Calculated properties

## monoclinic SnP2O7 (stannic pyrophosphate) in P2_1/c
DFT-r2SCAN results
stiffness coefficient c46: 6.8 GPa

## B19 AuCd
DFT-r2SCAN results
stiffness coefficient c44: 32.1 GPa
stiffness coefficient c55: 10.6 GPa
stiffness coefficient c66: 38.5 GPa

## orthorhombic Sr2PdO3 in Immm
DFT-r2SCAN results
stiffness coefficient c11: 149 GPa
stiffness coefficient c12: 44.0 GPa
stiffness coefficient c13: 56.1 GPa
stiffness coefficient c22: 305 GPa
stiffness coefficient c23: 59.5 GPa
stiffness coefficient c33: 262 GPa

## cubic NaIrCdH6 in F-43m
DFT-r2SCAN results
stiffness coefficient c11: 100 GPa
stiffness coefficient c12: 40.6 GPa
stiffness coefficient c44: 30.0 GPa

## Sm3Ir2Si2 in Cmcm
DFT-r2SCAN results
stiffness coefficient c11: 226 GPa
stiffness coefficient c12: 79.0 GPa
stiffness coefficient c13: 97.2 GPa
stiffness coefficient c22: 179 GPa
stiffness coefficient c23: 76.1 GPa
stiffness coefficient c33: 171 GPa

## monoclinic BaZr2F10 in C2/c
DFT-r2SCAN results
stiffness coefficient c46: -6.5 GPa

## tetragonal SrFeP in P4/nmm
r²SCAN+rVV10 results
stiffness coefficient c11: 110 GPa
stiffness coefficient c12: 12.6 GPa
stiffness coefficient c13: 20.6 GPa
stiffness coefficient c33: 46.9 GPa
stiffness coefficient c44: 17.0 GPa
stiffness coefficient c66: 49.9 GPa

## triclinic C16H4N4Cl4 in P-1
r²SCAN+rVV10 results
stiffness coefficient c44: 20.7 GPa
stiffness coefficient c55: 11.3 GPa
stiffness coefficient c66: 11.5 GPa
stiffness coefficient c14: -4.7 GPa
stiffness coefficient c15: -4.8 GPa
stiffness coefficient c16: 5.8 GPa

## monoclinic Y2Ti4Al3N3 in C2/c
DFT-r2SCAN results
stiffness coefficient c46: 0.4 GPa

## triclinic La3RuPd in P-1
DFT-r2SCAN results
stiffness coefficient c44: 13.9 GPa
stiffness coefficient c55: 17.1 GPa
stiffness coefficient c66: 19.3 GPa
stiffness coefficient c14: 0.5 GPa
stiffness coefficient c15: 6.7 GPa
stiffness coefficient c16: -0.7 GPa

## orthorhombic Sr2GaSi in Amm2
DFT-r2SCAN results
stiffness coefficient c11: 94.0 GPa
stiffness coefficient c12: 20.1 GPa
stiffness coefficient c13: 18.6 GPa
stiffness coefficient c22: 76.5 GPa
stiffness coefficient c23: 22.9 GPa
stiffness coefficient c33: 65.5 GPa

## La6Sn2NF in Fm-3m
r²SCAN+rVV10 results
stiffness coefficient c11: 132 GPa
stiffness coefficient c12: 37.1 GPa
stiffness coefficient c44: 28.6 GPa

## tetragonal Y5ScCu4 in P4/mmm
DFT-r2SCAN results
stiffness coefficient c11: 117 GPa
stiffness coefficient c12: 40.6 GPa
stiffness coefficient c13: 41.3 GPa
stiffness coefficient c33: 111 GPa
stiffness coefficient c44: 37.5 GPa
stiffness coefficient c66: 31.0 GPa

## trigonal Sc9Al3N2 in P-3m1
DFT-r2SCAN results
stiffness coefficient c11: 186 GPa
stiffness coefficient c12: 50.8 GPa
stiffness coefficient c13: 42.3 GPa
stiffness coefficient c33: 194 GPa
stiffness coefficient c44: 50.4 GPa
stiffness coefficient c14: -13.7 GPa

## Sc5Sb2 in Cmcm
DFT-r2SCAN results
stiffness coefficient c11: 110 GPa
stiffness coefficient c12: 42.7 GPa
stiffness coefficient c13: 54.4 GPa
stiffness coefficient c22: 168 GPa
stiffness coefficient c23: 43.3 GPa
stiffness coefficient c33: 106 GPa

## tetragonal Y5AlTe4 in I4/m
r²SCAN+rVV10 results
stiffness coefficient c11: 131 GPa
stiffness coefficient c12: 33.0 GPa
stiffness coefficient c13: 16.6 GPa
stiffness coefficient c33: 165 GPa
stiffness coefficient c44: 23.4 GPa
stiffness coefficient c66: 36.3 GPa